Simulation summary

crystal & symmetry & theory & net spin moment [μB per atom] \\
\hline
Fe3CrO6 & Cc & r2SCAN+U & 0.00 \\
Li6Ba10W5O28 & I-4 & HSE06 & 0.00 \\